When the (101̄) facet of monoclinic Ba₅B₄O₁₀F₂ (C2/c, #15) (terminated by Ba over O, from the bulk band edges) is calculated with hybrid DFT (HSE06), the electron affinity is -0.69 eV.

We ran DFT (r2SCAN) on the (110) facet of tetragonal Ni₂MgO₄ (I4₁/a, #88) (terminated by a half-occupied layer of Mg over O, from the bulk band edges) and found that its electron affinity is 4.85 eV.

We ran DFT (r2SCAN) on the (110) facet of orthorhombic Ti₂La₂O₇ (Cmc2₁, #36) (terminated by O over Ti and O, from the bulk band edges) and found that its electron affinity is 2.90 eV.

We ran r2SCAN+U on the (10-11) surface of rhombohedral LaFeO3 (R-3c) (ending in half a plane of LaO over O, from the bulk band edges) and found that its electron affinity is 2.11 eV.

When the (100) facet of monoclinic Ti₆Sr₂O₁₃ (C2/m, #12) (terminated by a half-occupied layer of O over Sr, from the bulk band edges) is calculated with hybrid DFT (HSE06), the electron affinity is 2.22 eV.

We ran hybrid DFT (HSE06) on the (01-12) surface of Ba2SrWO6 (R-3) (ending in 2 O over SrW, from the bulk band edges) and found that its electron affinity is 1.81 eV.

We ran hybrid DFT (HSE06) on the (110) facet of monoclinic SnAgF₅ (C2/c, #15) (terminated by Ag over F, from the bulk band edges) and found that its electron affinity is 5.08 eV.

We ran DFT (r2SCAN) on the (110) surface of ErVO4 (I41/amd) (ending in 2 O over ErV, from the bulk band edges) (remark: 4f levels left out) and found that its electron affinity is 4.93 eV.

We ran DFT (r2SCAN) on the (100) facet of CuAu-type In₀.₅Ga₀.₅P (terminated by GaP over InP, from the bulk band edges) and found that its electron affinity is 4.15 eV.

We ran DFT (r2SCAN) on the (001) surface of Zn5SeS4 (I-4m2) (ending in half a plane of Zn over S, Zn, S, Zn, S, Zn and S, from the bulk band edges) and found that its electron affinity is 3.29 eV.

We ran hybrid DFT (HSE06) on the (010) facet of triclinic C₂₆H₃₆Cd₂N₂S₆ (P1̄, #2) (terminated by H over Cd, from the bulk band edges) and found that its electron affinity is 2.25 eV.

We ran DFT (r2SCAN) on the (001) surface of Y3BiO3 (C2/m) (ending in Y over O, from the bulk band edges) and found that its electron affinity is 1.61 eV.

We ran hybrid DFT (HSE06) on the (0001) facet of trigonal BiB₂O₄F (P3₂, #145) (terminated by O over 2 O, from the bulk band edges) and found that its electron affinity is 1.39 eV.

We ran hybrid DFT (HSE06) on the (100) facet of cubic Ca₃SiO (Pm3̄m, #221) (terminated by a half-occupied layer of Ca₂O over CaSi, from the bulk band edges) (remark: The ionisation energy lies outside the usual range, so it may be wrong) and found that its electron affinity is 1.07 eV.

When the (131) surface of PbSe (Cmcm) (ending in PbSe over PbSe, from the bulk band edges) is calculated with r2SCAN+rVV10, the electron affinity is 3.74 eV. Experiment gives PbSe (Fm-3m) an electron affinity of 4.2 eV.

We ran r2SCAN+U on the (100) surface of Mg6MnO8 (Fm-3m) (ending in Mg2MnO4 over O, from the bulk band edges) and found that its electron affinity is 2.92 eV.